DFT results

Within r²SCAN, Ga2Al6N5P3 (Cm) is found to have an a-axis lattice constant of 5.834 Å, a lattice parameter b of 3.369 Å and a unit-cell parameter c of 22.70 Å.

Within HSE06, PdW15 (R-3m) (far pair) (remark: doubtful: it includes the strain energy of another functional's geometry) is found to have an energy change ΔE on forming the pair from isolated defects of -0.038 eV.